First-principles data

Q: What does SCAN+rVV10 give for the (11-20) face of MgPbSSe (P-6m2, #187) (10.0 Å film)?
A: The E_vac − E_VBM is 5.38 eV.